Calculated properties

orthorhombic SrCu3O4 (Cmmm) by r²SCAN+D3(BJ)-ATM → energy of formation -1.34 eV per atom
tetragonal Mn5NiSn2N2 (I4/mmm) by GGA-PBEsol (remark: doubtful) → energy of formation -0.25 eV per atom
rhombohedral Sr2AuN (R-3m) by LDA → energy of formation -0.76 eV per atom
monoclinic In5Al (C2/m) by GGA-PBEsol → energy of formation 0.07 eV per atom
orthorhombic Ca2RhCuGa (Imm2) by GAM → energy of formation -0.23 eV per atom
tetragonal CuAl2SbSe2 (I-4m2) by r²SCAN → energy of formation -0.52 eV per atom
tetragonal Mo2NbSb (P42/mmc) by GGA-PBEsol → energy of formation -0.10 eV per atom
monoclinic SrBiBS4 (C2/m) by LDA (remark: doubtful: it includes the strain energy of another functional's geometry) → energy of formation -0.99 eV per atom
chalcopyrite MgGeAs2 by r²SCAN+rVV10 → energy of formation -0.34 eV per atom
cubic PdIn2 (Fm-3m) by HSE → energy of formation -0.54 eV per atom
monoclinic MgSe2 (C2/m) by HSE (remark: doubtful: it includes the strain energy of another functional's geometry) → energy of formation -0.84 eV per atom
TiWAl (P63/mmc) by PET-MAD-S 1.6 (machine-learned potential) → energy of formation -0.23 eV per atom